Mo$_3$N$_{14}$W$_4$Zn$_4$ (P$\bar{6}$m2, #187); r2SCAN; net magnetization: 0.0 μ_B/atom
Fe$_3$Ge$_6$Mn (P$\bar{4}$c2, #116); r2SCAN; net magnetization: 0.1 μ_B/atom